alpha-quartz SiO2, As at the Si position neighboring the Si vacancy, charge 0, spin 1/2, about C1 symmetry, nucleus: O with 2 Si at 1.67 Å, part of the defect, 2.88 Å from the atom with the most spin / DD-PBE0 on HSE06 geometries / ¹⁷O A_iso 0.62 MHz / electron–nuclear dipolar coupling constant T for ¹⁷O (A∥ = A_iso + 2T) -0.33 MHz / ¹⁷O CQ -8.04 MHz / spin density integrated over the atom's Voronoi cell -0.001 electrons
ferroelectric orthorhombic HfO2, H interstitial defect neighboring a H interstitial defect, charge +1, spin 1/2, about C1 symmetry, nucleus: O with 4 Hf at 2.11 to 2.29 Å, 2.66 Å from the atom with the most spin / r2SCAN on HSE06 geometries (remark: this charge is never the stable one; the electron may be partly the host's own; in a test radical the isotropic part was over 25% off the all-electron value) / ¹⁷O A_iso -23.7 MHz / electron–nuclear dipolar coupling constant T for ¹⁷O (A∥ = A_iso + 2T) -8.61 MHz
alpha-Al2O3 in R-3c, interstitial H next to interstitial H, charge +1, spin 1/2, about C1 symmetry, nucleus: O with 1 H at 1.76 Å and 4 Al at 1.87 to 2.01 Å, 1.76 Å from the atom with the most spin / PBEsol on HSE06 geometries (remark: this charge is never the stable one) / ¹⁷O A_iso -48.5 MHz / electron–nuclear dipolar coupling constant T for ¹⁷O (A∥ = A_iso + 2T) -15.5 MHz / ¹⁷O CQ 1.58 MHz / spin density integrated over the atom's Voronoi cell 0.092 electrons